Formula, Space group, Theory, Electronic contribution to the dielectric constant (r2SCAN)
Cd₂Zn₂Te₃Se, C2, "r2SCAN, on the structure from r2SCANh", 7.48
BaCrO4, Pnma, "r2SCAN, on the structure from r2SCAN", 3.45
magnesium beryllium tin phosphide MgBeSn₂P₄, I4̄, "r2SCAN, on the structure from B3LYP", 9.36
thallium tantalum selenide, I4̄3m, "r2SCAN, on the structure from HSEsol", 7.31